DFT results

1. holmium platinum boride Ho2Pt8B [Pm]: phonons alone in r²SCAN, at 300 K mean free path of conduction electrons at 300 K with the r2SCAN meta-GGA 4.3 nm
2. V2SiC [P63/mmc]: phonons alone in r²SCAN, at 300 K mean free path of conduction electrons at 300 K with the r2SCAN meta-GGA 8.4 nm
3. intermetallic CaRhCu [Imma]: phonons alone in r²SCAN, at 300 K mean free path of conduction electrons at 300 K with the r2SCAN meta-GGA 5.5 nm
4. intermetallic Mg2Au [P4/mmm]: phonons alone in r²SCAN, at 300 K mean free path of conduction electrons at 300 K with the r2SCAN meta-GGA 15.3 nm
5. intermetallic Zr2TcRu [Fm-3m]: phonons alone in r²SCAN, at 300 K mean free path of conduction electrons at 300 K with the r2SCAN meta-GGA 25.3 nm
6. titanium gallium nitride Ti4GaN2 [Cmcm]: phonons alone in r²SCAN, at 300 K mean free path of conduction electrons at 300 K with the r2SCAN meta-GGA 5.6 nm
7. Zr4CN3 [C2/m]: phonons alone in r²SCAN, at 300 K mean free path of conduction electrons at 300 K with the r2SCAN meta-GGA 6.5 nm
8. titanium nickel arsenide Ti4Ni2As3 [Amm2]: phonons alone in r²SCAN, at 300 K mean free path of conduction electrons at 300 K with the r2SCAN meta-GGA 3.0 nm
9. Nd3Co2B2N3 [I4/mmm]: phonons alone in r²SCAN, at 300 K mean free path of conduction electrons at 300 K with the r2SCAN meta-GGA 8.9 nm
10. zirconium niobium carbide Zr4NbC5 [I4/mmm]: phonons alone in r²SCAN, at 300 K mean free path of conduction electrons at 300 K with the r2SCAN meta-GGA 7.6 nm
11. titanium vanadium carbide TiV5C6 [C2/m]: phonons alone in r²SCAN, at 300 K mean free path of conduction electrons at 300 K with the r2SCAN meta-GGA 2.1 nm
12. molybdenum boride MoB [I41/amd]: phonons alone in r²SCAN, at 300 K mean free path of conduction electrons at 300 K with the r2SCAN meta-GGA 8.4 nm